{"compound": "the reaction MoO2Cl2* → MoOCl2* + O* on Mo(321) precovered with 10.8 H per nm²", "system": "1.11 nm² cell", "method": "harmonic transition-state theory on rev-vdW-DF2", "remark": "this method missed its lab check on clean surfaces' barriers; the layer rearranges into a higher form than its reference, and a lower one may exist; may be too fast, as any rise to the separated fragments isn't counted", "log10 of the reaction probability per collision from the gas (300 °C, if the layer doesn't block it)": 0.0}
{"compound": "reaction Ru(EtCp)2* → Ru(EtCp)* + (EtCp)* on Ru(10-15) precovered with 1.2 (EtCp) per nm²", "system": "1.69 nm² of surface per periodic cell", "method": "harmonic transition-state theory on r2SCAN+rVV10//rev-vdW-DF2", "remark": "the same calculation in rev-vdW-DF2 missed its lab check on clean surfaces' barriers; may be too fast, as any rise to the separated fragments isn't counted", "log10 of the reaction probability per collision from the gas (300 °C, if the layer doesn't block it)": 0.0}
{"compound": "dissociation of adsorbed C2H2 into 2 adsorbed CH on Rh(111) at a N precoverage of 4.0 nm⁻²", "system": "1.01 nm² of surface per periodic cell", "method": "harmonic transition-state theory on rev-vdW-DF2", "remark": "this method missed its lab check on clean surfaces' barriers; the saddle has no imaginary mode on a rigid slab; any barrier to entering the layer is left out; DFT didn't follow the whole path", "log10 of the reaction probability per collision from the gas (300 °C, if the layer doesn't block it)": 0.0}
{"compound": "the reaction N2H4* → NH2NH* + H* on Ir(111) precovered with 7.8 NH per nm²", "system": "1.03 nm² cell", "method": "harmonic transition-state theory on optB88-vdW//rev-vdW-DF2", "remark": "the same calculation in rev-vdW-DF2 missed its lab check on clean surfaces' barriers; any barrier to entering the layer is left out", "log10 of the reaction probability per collision from the gas (300 °C, if the layer doesn't block it)": -4.4}